Computed values

CoSi2 in Fm-3m, vacancy-assisted Cu migration, substitutional on the Co site, paired with V_Co / r²SCAN (remark: this method missed its lab check; an upper bound) / activation energy of diffusion at a fixed vacancy concentration 2.72 eV